Sb₄SeTe₅ (P2/m) by rev-vdW-DF2 → R(589 nm) 75.00 %, refractive index at 589 nm 3.583, optical extinction coefficient at a wavelength of 589 nm 6.028, refractive index at 193 nm 1.602, optical extinction coefficient at a wavelength of 193 nm 1.353
RuAl2 (I4/mmm) by DFT-r2SCAN → R(589 nm) 41.70 %, refractive index at 589 nm 4.419, refractive index at 193 nm 2.100, optical extinction coefficient at a wavelength of 193 nm 2.538
Sr₂Pd₃Au₃Ga₂ intermetallic (C2/m) by v2-sregTM → R(589 nm) 63.12 %, refractive index at 589 nm 1.801, refractive index at 193 nm 1.322, optical extinction coefficient at a wavelength of 193 nm 1.270
barium strontium ruthenium oxide BaSrRu₂O₆ (Imm2) by DFT-r2SCAN (remark: doubtful: two programs disagree under PBEsol) → R(589 nm) 15.55 %, optical extinction coefficient at a wavelength of 589 nm 0.685, optical extinction coefficient at a wavelength of 193 nm 1.049